formula	symmetry	theory	result
Pd2AsO4	P-1	r2SCAN meta-GGA	electrons per atom (filled shells, Pd 4d) 8.4; band centre from the Fermi level (filled shells, Pd 4d) -3.03 eV; electrons per atom (filled shells, As 4s) 1.4; band centre from the Fermi level (filled shells, As 4s) -8.10 eV; electrons per atom (filled shells, As 4p) 1.7; band centre from the Fermi level (filled shells, As 4p) -4.67 eV
VTa	Cmcm	r2SCAN meta-GGA	electrons per atom (filled shells, Ta 5d) 4.1; band centre from the Fermi level (filled shells, Ta 5d) -1.66 eV; electrons per atom (filled shells, V 3d) 4.0; band centre from the Fermi level (filled shells, V 3d) -1.28 eV